Computed values

[MACE-MPA-0 (machine-learned potential)] Ta2Se4S (Cm, no. 8) (remark: doubtful: it includes the strain energy of another functional's geometry): alloy formation enthalpy from the C2/m parent compounds Ta2S5 and Ta2Se5 = 3.421 meV/atom